Task: estimate the SevenNet-0+D3(BJ) (machine-learned potential) result for Si3GeN4O2 (space group P1).
Answer: energy relative to the composition-weighted average of Ge$_2$N$_2$O and Si$_2$N$_2$O in their Cmc21 forms 1.368 meV atom⁻¹

Task: estimate the PBE+D3(BJ) result for SiGeN$_2$O (space group #9) (remark: doubtful: it includes the strain energy of another functional's geometry).
Answer: energy relative to the composition-weighted average of Ge$_2$N$_2$O and Si$_2$N$_2$O in their Cmc21 forms 2.758 meV atom⁻¹